Relaxed structures from a DFT study of interstitial C near the interface of nitrided SiO2 on the polar faces of 4H-SiC

They can include metastable forms and reference structures, such as a clean host or a free molecule. Learned potentials proposed many of the starting structures, and made any amorphous part.

A periodic cell (C84H3N13O62Si122, charge +1, net moment 1 μB), relaxed in r2SCAN:
284
Lattice="11.0972 0 0 -0.4268 11.089 0 -0.4669 -0.38 26.8402" pbc="T T T"
C 7.995 0.706 0.536
C 2.034 2.063 0.708
C 6.353 6.519 0.748
C 3.296 7.291 0.685
C 0.219 7.952 0.679
C 10.139 2.943 0.79
N 5.016 1.384 0.913
C 1.226 5.062 0.857
N 8.388 8.787 0.874
N 5.418 9.569 0.854
N 2.461 10.253 0.932
N 10.553 10.974 0.889
N 7.107 3.616 0.963
N 4.205 4.29 0.965
N 9.262 5.828 1.001
Si 7.117 10.009 1.234
Si 1.586 0.328 1.345
Si 9.738 1.139 1.294
Si 6.692 1.911 1.335
Si 3.768 2.594 1.346
Si 5.04 7.855 1.262
Si 2.004 8.554 1.317
Si 10.057 9.291 1.281
Si 4.151 10.762 1.341
Si 0.774 3.336 1.415
Si 8.788 4.141 1.421
Si 5.854 4.782 1.426
Si 2.956 5.518 1.415
Si 8.061 7.08 1.392
Si -0.147 6.253 1.456
C 1.589 0.381 3.238
C 9.696 1.137 3.203
C 6.725 1.867 3.226
C 3.725 2.598 3.247
C 5.008 7.774 3.184
C 2.004 8.498 3.217
C 10.137 9.24 3.2
C 7.148 10.028 3.166
C 4.159 10.738 3.233
C 0.758 3.339 3.286
C 8.844 4.093 3.293
C 5.868 4.831 3.298
C 2.895 5.565 3.287
C -0.109 6.289 3.311
C 7.993 7.06 3.273
Si 6.304 0.148 3.84
Si 6.712 8.301 3.844
Si 3.725 9.006 3.835
Si 8.854 10.49 3.829
Si 3.3 0.876 3.864
Si 0.311 1.61 3.867
Si 8.422 2.358 3.874
Si 5.438 3.093 3.886
Si 2.465 3.832 3.903
Si 10.56 4.564 3.914
Si 7.569 5.332 3.913
Si 4.595 6.066 3.894
Si 1.602 6.784 3.889
Si 9.702 7.541 3.896
Si 0.733 9.74 3.852
C 6.323 0.15 5.731
C 3.727 9.007 5.745
C 8.858 10.483 5.745
C 3.308 0.879 5.761
C 0.312 1.614 5.764
C 8.432 2.357 5.774
C 5.443 3.096 5.785
C 2.459 3.836 5.796
C 10.563 4.57 5.801
C 7.569 5.327 5.801
C 4.59 6.066 5.79
C 1.597 6.783 5.782
C 9.7 7.539 5.792
C 6.707 8.286 5.764
C 0.739 9.737 5.755
Si 4.198 10.745 6.317
Si 1.591 0.379 6.355
Si 9.706 1.113 6.382
Si 6.73 1.867 6.391
Si 3.737 2.602 6.401
Si 0.749 3.336 6.406
Si 8.847 4.088 6.398
Si 5.861 4.827 6.413
Si 2.886 5.565 6.41
Si -0.117 6.303 6.402
Si 7.988 7.053 6.41
Si 5.004 7.788 6.402
Si 2.017 8.502 6.37
Si 10.133 9.26 6.4
Si 7.152 10.004 6.381
C 1.606 0.362 8.249
C 4.238 10.757 8.18
C 9.713 1.107 8.273
C 6.734 1.875 8.291
C 3.736 2.604 8.298
C 0.75 3.328 8.302
C 8.84 4.093 8.278
C 5.851 4.826 8.312
C 2.881 5.569 8.304
C -0.123 6.307 8.29
C 7.985 7.049 8.314
C 4.994 7.785 8.311
C 2.012 8.502 8.278
C 10.134 9.263 8.312
C 7.155 10.002 8.287
Si 2.54 10.241 8.67
Si -0.095 -0.106 8.933
Si 8.004 0.637 8.923
Si 5.028 1.384 8.9
Si 2.043 2.06 8.906
Si 10.102 2.841 8.869
Si 7.143 3.604 8.928
Si 4.146 4.332 8.949
Si 1.168 5.09 8.897
Si 9.27 5.807 8.93
Si 6.272 6.553 8.943
Si 0.298 8.02 8.942
Si 8.424 8.775 8.935
Si 5.451 9.505 8.905
Si 3.284 7.292 8.957
C 2.834 10.365 10.445
C 10.078 2.841 10.728
C 7.978 0.646 10.832
C 5.038 1.431 10.819
C 2.029 2.039 10.794
C 7.138 3.622 10.831
C 1.152 5.097 10.771
C 9.241 5.793 10.841
C 6.249 6.558 10.847
C 8.409 8.777 10.839
C 5.452 9.491 10.83
C -0.157 -0.094 10.863
C 4.133 4.331 10.867
C 3.24 7.292 10.89
C 0.206 7.965 10.867
Si 0.718 3.334 11.186
C 1.916 10.097 11.343
Si 7.968 7.049 11.45
Si 9.67 1.165 11.456
Si 6.724 1.915 11.45
Si 3.698 2.604 11.483
Si 8.851 4.068 11.452
Si 5.852 4.832 11.489
Si 2.831 5.53 11.514
Si -0.168 6.234 11.509
Si 4.965 7.769 11.508
Si 10.09 9.27 11.504
Si 7.144 10.006 11.463
Si 4.332 10.819 11.464
Si 1.387 0.525 11.735
Si 1.841 8.288 11.65
C 0.706 3.317 12.918
C 6.664 1.892 13.32
C 7.978 7.062 13.317
C 4.097 10.716 13.337
C 9.697 1.18 13.361
C 3.668 2.612 13.393
C 8.876 4.053 13.375
C 5.885 4.836 13.404
C 4.948 7.73 13.431
C 10.094 9.312 13.416
C 7.092 10.015 13.351
C 2.805 5.497 13.457
C -0.153 6.246 13.472
C 1.923 8.427 13.49
C 1.519 0.457 13.659
Si 2.189 3.738 13.922
Si -0.407 4.394 13.933
Si 7.64 5.335 13.946
Si 6.239 0.169 13.966
Si 3.307 0.904 14.049
Si 0.3 1.877 14.013
Si 8.377 2.366 13.955
Si 5.405 3.135 14.012
Si 9.652 7.579 13.993
Si 6.681 8.269 13.99
Si 3.658 8.97 13.961
Si 8.782 10.559 13.973
Si 4.536 5.963 14.078
Si 1.538 6.688 14.171
Si 0.677 9.733 14.162
C 0.696 3.352 15.248
H 6.693 8.27 15.47
O 8.369 2.192 15.592
O 7.93 5.453 15.559
O 3.461 8.959 15.585
O 8.539 10.739 15.605
N 6.286 0.411 15.702
O 3.639 0.965 15.659
O 4.543 5.687 15.715
N 9.486 7.769 15.701
N 5.366 3.11 15.768
N 1.615 6.766 15.928
N 0.713 9.409 15.89
Si 7.907 0.752 16.224
Si 5.054 1.474 16.323
H 0.68 3.347 16.336
Si 2.121 8.419 16.347
Si 8.96 6.315 16.467
O 10.327 5.437 16.742
Si 4.998 4.502 16.759
Si 10.445 8.759 16.759
Si 0.582 6.236 17.24
O 6.109 5.173 17.737
O 7.887 0.861 17.797
O 3.894 3.93 17.839
O 8.195 6.781 17.778
O 0.002 7.668 17.776
O 4.909 1.528 17.934
O 2.595 8.393 17.864
O 9.712 9.676 17.866
O 1.145 5.634 18.649
Si 6.853 6.351 18.56
O 5.929 7.673 18.717
O 0.279 0.632 18.821
Si 3.983 2.595 18.774
O 2.507 1.977 18.967
Si 9.994 10.473 19.245
Si 7.603 0.39 19.312
Si 2.462 8.842 19.401
O 6.02 10.336 19.358
O 2.067 10.409 19.383
Si 1.715 0.729 19.575
O 8.998 -0.208 19.82
Si 5.525 8.833 19.779
O 7.423 5.808 19.96
O 3.937 8.775 20.042
O 10.131 6.215 20.138
Si 0.672 6.364 20.065
O 1.421 7.824 20.127
O 7.384 1.748 20.153
O 4.612 2.825 20.232
O -0.389 9.803 20.573
Si 8.795 5.521 20.776
O 8.916 3.894 20.885
O 1.406 0.861 21.173
O 6.229 8.432 21.169
Si 7.903 2.714 21.361
O 1.188 5.626 21.412
Si 5.115 2.625 21.754
Si 0.203 10.67 21.839
O 6.534 3.392 21.925
O 5.423 1.079 22.155
O 8.57 6.152 22.235
O 7.589 10.42 22.165
O 8.639 1.832 22.506
Si 6.601 9.203 22.525
O 10.521 0.045 22.783
O 3.965 3.129 22.755
O 1.261 9.902 22.797
Si 8.965 0.324 23.004
Si 1.291 5.778 23.013
O 5.301 9.813 23.258
O 2.354 6.918 23.439
Si 5.272 0.243 23.535
Si 7.724 6.616 23.509
O 7.331 8.17 23.485
O 1.818 4.375 23.589
O 6.394 5.706 23.663
O -0.103 6.143 23.731
O 3.712 0.229 23.874
Si 3.181 3.664 24.051
Si 2.033 10.354 24.157
O 8.619 0.007 24.572
O 4.593 7.318 24.704
O 6.136 0.877 24.774
O 4.202 4.678 24.79
Si 5.298 5.86 24.828
O 8.63 6.53 24.826
Si 2.995 7.523 24.784
O 2.572 9.056 24.931
O 1.5 0.124 25.127
O 2.659 2.525 25.075
Si 10.125 6.054 25.092
O -0.05 2.157 25.199
O 8.273 2.371 25.342
Si 7.6 0.871 25.503
O 9.993 4.47 25.456
Si 1.426 1.649 25.672
Si 9.74 2.913 25.808
O 2.526 6.698 26.113
O -0.281 7.147 26.114
O 6.143 5.858 26.202
H 0.802 4.689 26.607

A periodic cell (C84H3N13O62Si122, charge +1, net moment 1 μB), relaxed in r2SCAN:
284
Lattice="11.0972 0 0 -0.4268 11.089 0 -0.4669 -0.38 26.8402" pbc="T T T"
C 7.986 0.714 0.541
C 2.027 2.072 0.711
C 3.288 7.302 0.698
C 0.209 7.965 0.692
C 10.13 2.952 0.792
C 6.345 6.528 0.757
N 5.008 1.391 0.919
C 1.218 5.073 0.86
N 8.378 8.8 0.884
N 5.408 9.579 0.862
N 2.452 10.264 0.939
N 10.545 10.985 0.894
N 7.098 3.622 0.967
N 4.196 4.299 0.971
N 9.255 5.839 1.006
Si 7.106 10.021 1.245
Si 9.73 1.149 1.299
Si 6.683 1.917 1.342
Si 5.031 7.866 1.274
Si 1.996 8.566 1.329
Si 10.048 9.304 1.291
Si 1.578 0.338 1.353
Si 3.76 2.602 1.352
Si 0.766 3.346 1.416
Si 8.78 4.15 1.423
Si 5.845 4.79 1.431
Si 2.947 5.528 1.422
Si 8.053 7.091 1.399
Si 4.142 10.772 1.352
Si -0.154 6.264 1.464
C 1.581 0.392 3.245
C 9.686 1.148 3.206
C 6.714 1.871 3.236
C 4.999 7.786 3.194
C 1.997 8.511 3.228
C 10.129 9.254 3.208
C 7.133 10.041 3.178
C 4.147 10.747 3.243
C 3.717 2.606 3.253
C 0.75 3.349 3.286
C 8.835 4.102 3.293
C 5.86 4.841 3.3
C 2.887 5.577 3.292
C -0.114 6.301 3.317
C 7.985 7.07 3.276
Si 8.841 10.502 3.834
Si 6.284 0.154 3.863
Si 3.292 0.884 3.877
Si 0.302 1.621 3.871
Si 8.411 2.367 3.878
Si 5.431 3.102 3.889
Si 2.458 3.842 3.904
Si 10.551 4.574 3.913
Si 7.561 5.342 3.913
Si 4.588 6.076 3.897
Si 1.597 6.8 3.899
Si 9.694 7.552 3.897
Si 6.705 8.311 3.85
Si 3.716 9.019 3.852
Si 0.726 9.752 3.863
C 8.842 10.495 5.745
C 6.288 0.153 5.766
C 3.297 0.888 5.775
C 0.302 1.626 5.765
C 8.418 2.366 5.777
C 5.438 3.106 5.783
C 2.453 3.848 5.794
C 10.554 4.583 5.796
C 7.563 5.337 5.799
C 4.587 6.075 5.79
C 1.595 6.804 5.795
C 9.695 7.55 5.788
C 6.702 8.295 5.765
C 3.72 9.017 5.765
C 0.733 9.751 5.766
Si 1.583 0.392 6.37
Si 9.695 1.125 6.378
Si 6.715 1.873 6.401
Si 3.735 2.614 6.399
Si 0.741 3.351 6.395
Si 8.84 4.098 6.396
Si 5.859 4.835 6.411
Si 2.884 5.576 6.405
Si -0.121 6.315 6.395
Si 7.986 7.061 6.407
Si 5.003 7.796 6.403
Si 2.016 8.527 6.402
Si 10.121 9.274 6.391
Si 7.136 10.012 6.389
Si 4.156 10.746 6.381
C 1.582 0.394 8.25
C 9.696 1.119 8.265
C 6.717 1.876 8.298
C 3.742 2.618 8.286
C 0.742 3.357 8.285
C 8.837 4.103 8.276
C 5.856 4.832 8.308
C 2.888 5.577 8.295
C -0.123 6.319 8.279
C 7.992 7.054 8.309
C 5.005 7.788 8.305
C 2.015 8.533 8.318
C 10.12 9.277 8.292
C 7.134 10.007 8.291
C 4.163 10.747 8.276
Si -0.111 -0.09 8.914
Si 7.994 0.641 8.92
Si 5.01 1.38 8.922
Si 2.039 2.101 8.87
Si 10.101 2.852 8.857
Si 7.142 3.604 8.926
Si 4.154 4.339 8.944
Si 1.174 5.111 8.886
Si 9.281 5.816 8.928
Si 6.285 6.554 8.937
Si 3.305 7.29 8.94
Si 0.284 8.035 8.911
Si 8.415 8.783 8.926
Si 5.429 9.508 8.925
Si 2.449 10.29 8.877
C 2.047 2.095 10.739
C 10.094 2.845 10.712
C -0.106 -0.086 10.834
C 7.995 0.639 10.824
C 5.007 1.372 10.829
C 7.151 3.603 10.827
C 1.18 5.122 10.759
C 9.3 5.811 10.843
C 6.29 6.547 10.842
C 0.264 8.037 10.835
C 8.412 8.785 10.828
C 5.42 9.491 10.836
C 2.449 10.327 10.763
C 4.154 4.341 10.865
C 3.284 7.302 10.884
Si 0.735 3.35 11.149
Si 1.987 8.614 11.239
Si 9.709 1.155 11.431
Si 6.711 1.879 11.434
Si 8.877 4.071 11.434
Si 8.011 7.048 11.436
Si 7.121 10.008 11.444
Si 4.153 10.731 11.444
Si 1.586 0.43 11.473
Si 3.715 2.599 11.454
Si 5.879 4.82 11.478
Si 2.849 5.546 11.512
Si -0.087 6.288 11.503
Si 5.015 7.76 11.492
Si 10.099 9.299 11.47
C 0.735 3.332 12.876
C 1.649 8.885 13.034
C 9.714 1.172 13.337
C 6.684 1.868 13.306
C 8.052 7.033 13.304
C 7.088 10.005 13.335
C 3.705 2.552 13.365
C 8.911 4.04 13.359
C 5.933 4.798 13.395
C 5.088 7.666 13.43
C 10.023 9.323 13.396
C 4.12 10.653 13.363
C 1.562 0.47 13.508
C 2.876 5.397 13.468
C -0.079 6.245 13.493
C 2.32 8 13.729
Si 6.248 0.156 13.949
Si 0.328 1.863 13.904
Si 8.399 2.354 13.932
Si 2.233 3.652 13.89
Si -0.377 4.37 13.907
Si 7.682 5.313 13.935
Si 3.325 0.851 14.025
Si 5.43 3.101 13.998
Si 9.704 7.565 13.992
Si 6.79 8.242 13.979
Si 8.748 10.569 13.95
Si 4.607 5.911 14.076
Si 3.928 8.923 14.053
Si 0.533 9.891 14.107
Si 1.597 6.431 14.329
C 0.735 3.293 15.205
H 6.782 8.261 15.46
O 3.622 0.942 15.645
O 8.371 2.192 15.57
O 7.951 5.432 15.552
O 3.554 8.913 15.642
O 8.523 10.742 15.586
N 6.28 0.402 15.691
O 4.598 5.683 15.717
N 9.512 7.736 15.698
N 5.361 3.09 15.758
N 0.743 9.327 15.768
N 1.663 6.64 16.044
Si 7.899 0.76 16.21
Si 5.037 1.455 16.312
H 0.721 3.258 16.293
Si 2.15 8.352 16.301
Si 8.97 6.292 16.473
Si -0.613 8.728 16.726
Si 5.022 4.482 16.759
O 10.323 5.401 16.788
Si 0.571 6.185 17.319
O 6.132 5.145 17.746
O 7.881 0.877 17.783
O 3.905 3.927 17.833
O 8.191 6.782 17.768
O 0.009 7.65 17.772
O 2.537 8.433 17.842
O 9.81 9.712 17.806
O 4.887 1.513 17.923
Si 6.854 6.346 18.558
O 1.123 5.606 18.729
O 5.919 7.663 18.702
O 0.257 0.677 18.849
Si 3.981 2.591 18.771
O 2.498 1.997 18.976
Si 10.007 10.476 19.222
Si 7.598 0.372 19.289
O 5.996 10.336 19.321
Si 2.436 8.861 19.386
O 2.046 10.43 19.384
Si 1.702 0.753 19.591
Si 5.508 8.834 19.752
O 8.549 10.797 19.76
O 7.421 5.828 19.968
O 3.919 8.777 20.003
Si 0.657 6.38 20.117
O 1.411 7.838 20.13
O 7.41 1.72 20.153
O 4.618 2.817 20.226
O 10.117 6.244 20.171
O -0.387 9.816 20.562
Si 8.786 5.521 20.788
O 8.913 3.892 20.863
O 6.207 8.45 21.148
O 1.403 0.872 21.19
Si 7.909 2.708 21.35
O 1.176 5.645 21.454
Si 5.114 2.632 21.753
Si 0.197 10.673 21.84
O 6.539 3.391 21.906
O 7.579 10.432 22.149
O 5.42 1.088 22.16
O 8.563 6.116 22.26
O 8.645 1.838 22.505
Si 6.592 9.212 22.506
O 10.509 0.036 22.78
O 3.967 3.151 22.752
O 1.253 9.902 22.8
Si 8.955 0.326 23.003
Si 1.284 5.79 23.053
O 5.298 9.819 23.253
Si 5.266 0.247 23.536
Si 7.714 6.618 23.516
O 2.349 6.93 23.461
O 7.33 8.172 23.451
O 1.813 4.383 23.614
O 6.38 5.713 23.672
O -0.113 6.157 23.759
O 3.703 0.234 23.865
Si 3.181 3.669 24.058
Si 2.025 10.363 24.158
O 8.602 0.005 24.567
O 4.59 7.33 24.719
O 6.126 0.879 24.779
O 4.196 4.685 24.801
Si 5.289 5.869 24.841
O 8.613 6.554 24.838
Si 2.993 7.539 24.802
O 2.571 9.073 24.94
O 1.49 0.135 25.123
O 2.663 2.523 25.075
Si 10.104 6.067 25.113
O -0.052 2.176 25.201
O 8.268 2.369 25.341
Si 7.591 0.872 25.506
O 9.967 4.481 25.461
Si 1.421 1.658 25.675
Si 9.731 2.92 25.811
O 2.517 6.714 26.126
O -0.294 7.16 26.128
O 6.137 5.867 26.211
H 0.795 4.702 26.609

A periodic cell (C84H3N13O62Si122, net moment 2 μB), relaxed in r2SCAN:
284
Lattice="11.0972 0 0 -0.4268 11.089 0 -0.4669 -0.38 26.8402" pbc="T T T"
C 7.978 0.689 0.538
C 2.015 2.045 0.715
C 3.275 7.276 0.693
C 0.198 7.935 0.686
C 10.119 2.928 0.795
C 6.331 6.503 0.756
N 4.993 1.362 0.919
C 1.205 5.043 0.861
N 8.363 8.771 0.884
N 5.394 9.551 0.863
N 2.438 10.235 0.939
N 10.532 10.956 0.895
N 7.083 3.594 0.968
N 4.182 4.269 0.971
N 9.238 5.81 1.004
Si 7.093 9.993 1.248
Si 9.718 1.122 1.305
Si 6.67 1.888 1.345
Si 5.016 7.839 1.279
Si 1.983 8.536 1.332
Si 10.035 9.274 1.293
Si 1.565 0.309 1.358
Si 3.746 2.573 1.361
Si 0.753 3.318 1.425
Si 8.765 4.122 1.429
Si 5.83 4.762 1.433
Si 2.934 5.5 1.423
Si 8.038 7.062 1.404
Si 4.128 10.743 1.357
Si -0.17 6.234 1.462
C 1.566 0.362 3.246
C 9.671 1.118 3.209
C 6.697 1.841 3.237
C 4.982 7.756 3.196
C 1.981 8.48 3.227
C 10.113 9.222 3.207
C 7.117 10.013 3.179
C 4.131 10.717 3.245
C 3.701 2.574 3.257
C 0.734 3.317 3.291
C 8.818 4.072 3.296
C 5.843 4.812 3.3
C 2.871 5.546 3.291
C -0.131 6.269 3.312
C 7.968 7.04 3.277
Si 8.824 10.471 3.84
Si 6.266 0.124 3.872
Si 3.275 0.852 3.887
Si 0.288 1.587 3.881
Si 8.393 2.337 3.885
Si 5.414 3.072 3.897
Si 2.442 3.811 3.911
Si 10.534 4.543 3.919
Si 7.544 5.311 3.92
Si 4.571 6.046 3.904
Si 1.579 6.767 3.902
Si 9.678 7.519 3.9
Si 6.688 8.282 3.856
Si 3.699 8.989 3.859
Si 0.71 9.722 3.868
C 8.821 10.462 5.747
C 6.265 0.121 5.774
C 3.278 0.854 5.782
C 0.286 1.588 5.773
C 8.395 2.334 5.778
C 5.418 3.074 5.788
C 2.435 3.812 5.795
C 10.534 4.547 5.799
C 7.543 5.304 5.801
C 4.567 6.045 5.793
C 1.575 6.766 5.79
C 9.675 7.513 5.784
C 6.683 8.266 5.766
C 3.7 8.986 5.766
C 0.714 9.716 5.765
Si 1.569 0.351 6.391
Si 9.672 1.095 6.383
Si 6.692 1.841 6.417
Si 3.715 2.579 6.41
Si 0.722 3.314 6.405
Si 8.819 4.064 6.405
Si 5.837 4.804 6.421
Si 2.862 5.54 6.413
Si -0.14 6.281 6.405
Si 7.965 7.03 6.411
Si 4.983 7.768 6.413
Si 1.995 8.489 6.404
Si 10.102 9.234 6.393
Si 7.114 9.982 6.402
Si 4.134 10.713 6.402
C 1.571 0.342 8.274
C 9.668 1.093 8.259
C 6.689 1.843 8.313
C 3.719 2.58 8.293
C 0.722 3.315 8.287
C 8.813 4.068 8.281
C 5.831 4.8 8.312
C 2.863 5.535 8.295
C -0.145 6.284 8.283
C 7.964 7.024 8.303
C 4.981 7.764 8.308
C 1.994 8.481 8.295
C 10.098 9.231 8.28
C 7.111 9.98 8.302
C 4.135 10.712 8.297
Si 7.973 0.614 8.941
Si 2.02 2.064 8.888
Si 10.083 2.82 8.872
Si 7.116 3.574 8.94
Si 1.149 5.068 8.897
Si 9.252 5.786 8.927
Si 6.255 6.528 8.94
Si 3.277 7.253 8.944
Si 0.279 8.002 8.928
Si 8.391 8.751 8.929
Si 2.434 10.198 8.917
Si -0.578 10.957 8.892
Si 4.98 1.347 8.951
Si 4.128 4.3 8.956
Si 5.404 9.483 8.954
C 10.077 2.822 10.728
C -0.16 -0.134 10.771
C 7.981 0.624 10.846
C 2.027 2.043 10.761
C 7.123 3.582 10.837
C 1.148 5.074 10.766
C 9.253 5.788 10.829
C 6.254 6.527 10.835
C 3.273 7.238 10.847
C 0.268 8.001 10.834
C 8.385 8.757 10.822
C 2.437 10.175 10.806
C 4.975 1.35 10.861
C 4.128 4.295 10.87
C 5.393 9.482 10.87
Si 0.715 3.3 11.205
Si 1.563 0.312 11.34
Si 9.717 1.132 11.449
Si 8.849 4.054 11.443
Si 7.965 7.029 11.433
Si 10.09 9.252 11.443
Si 6.689 1.859 11.461
Si 3.686 2.571 11.514
Si 5.846 4.806 11.482
Si 2.833 5.517 11.491
Si -0.138 6.269 11.473
Si 4.971 7.739 11.492
Si 1.982 8.455 11.46
Si 7.106 9.991 11.467
Si 4.107 10.723 11.504
C 0.712 3.338 12.939
C 1.497 0.016 13.138
C 6.68 1.883 13.338
C 7.962 7.042 13.299
C 1.984 8.385 13.349
C 9.743 1.179 13.358
C 8.883 4.062 13.366
C 5.89 4.837 13.393
C 2.822 5.489 13.425
C -0.153 6.285 13.417
C 4.955 7.724 13.412
C 10.052 9.255 13.352
C 7.107 10.011 13.361
C 4.088 10.736 13.438
C 3.696 2.634 13.451
Si 8.409 2.36 13.935
Si 2.192 3.769 13.937
Si -0.404 4.474 13.898
Si 7.633 5.329 13.935
Si 3.664 8.97 13.944
Si 8.822 10.549 13.946
Si 6.263 0.161 13.995
Si 5.444 3.148 14.023
Si 9.624 7.562 13.95
Si 6.681 8.26 13.976
Si 0.674 9.528 13.999
Si 4.54 5.965 14.056
Si 1.559 6.683 14.083
Si 0.251 2.033 14.159
C 1.603 0.837 14.273
Si 3.412 0.983 14.272
C 0.653 3.571 15.268
H 6.689 8.245 15.458
O 8.473 2.191 15.579
O 7.913 5.468 15.554
O 3.472 8.89 15.564
O 8.642 10.717 15.593
N 6.416 0.421 15.74
O 4.546 5.686 15.699
N 9.477 7.777 15.666
O 3.843 1.027 15.847
N 5.507 3.155 15.788
N 0.728 9.358 15.762
N 1.607 6.744 15.866
Si 8.04 0.747 16.216
Si 2.119 8.381 16.296
Si 5.271 1.536 16.41
H 0.627 3.61 16.353
Si 8.939 6.345 16.451
Si 5.04 4.528 16.746
Si -0.632 8.776 16.686
O 10.286 5.465 16.772
Si 0.574 6.243 17.191
O 6.119 5.214 17.747
O 0.03 7.696 17.718
O 8.026 0.881 17.795
O 3.934 3.937 17.823
O 8.187 6.844 17.762
O 2.594 8.369 17.821
O 9.802 9.723 17.821
O 5.139 1.633 18.028
O 1.137 5.65 18.615
Si 6.861 6.396 18.551
O 5.927 7.708 18.703
O 0.295 0.695 18.843
Si 4.071 2.627 18.784
O 2.616 1.943 18.935
Si 10.038 10.494 19.219
Si 7.66 0.399 19.289
Si 2.468 8.841 19.346
O 2.052 10.4 19.306
O 6.049 10.371 19.317
Si 1.761 0.74 19.547
Si 5.532 8.879 19.748
O 9.027 -0.255 19.813
O 7.435 5.848 19.951
Si 0.68 6.376 20.034
O 3.942 8.824 20
O 10.137 6.243 20.128
O 1.443 7.827 20.1
O 7.439 1.746 20.151
O 4.612 2.904 20.271
O -0.343 9.82 20.549
Si 8.804 5.542 20.761
O 8.932 3.914 20.864
O 6.233 8.478 21.141
O 1.481 0.856 21.156
Si 7.939 2.723 21.354
O 1.185 5.644 21.395
Si 5.141 2.644 21.772
Si 0.241 10.684 21.816
O 6.572 3.39 21.934
O 5.434 1.085 22.143
O 8.57 6.146 22.231
O 7.604 10.443 22.173
O 8.681 1.853 22.506
Si 6.611 9.223 22.507
O 10.55 0.062 22.752
O 4.012 3.125 22.805
O 1.277 9.906 22.791
Si 8.995 0.34 23.002
Si 1.29 5.778 22.998
O 5.306 9.818 23.242
O 2.341 6.922 23.443
Si 5.278 0.248 23.523
Si 7.72 6.617 23.498
O 7.333 8.172 23.456
O 1.833 4.371 23.552
O 6.383 5.716 23.665
O -0.105 6.121 23.731
O 3.72 0.236 23.872
Si 3.182 3.669 24.065
Si 2.041 10.362 24.154
O 8.647 0.022 24.571
O 4.583 7.327 24.704
O 6.148 0.868 24.762
O 4.185 4.697 24.811
Si 5.29 5.871 24.836
O 8.626 6.534 24.814
Si 2.984 7.526 24.79
O 2.572 9.063 24.93
O 1.501 0.131 25.116
O 2.639 2.539 25.087
Si 10.117 6.046 25.091
O -0.062 2.155 25.205
O 8.259 2.369 25.347
Si 7.604 0.861 25.505
O 9.972 4.464 25.457
Si 1.413 1.648 25.681
Si 9.726 2.906 25.818
O 2.511 6.702 26.116
O -0.294 7.136 26.116
O 6.135 5.866 26.207
H 0.782 4.668 26.61
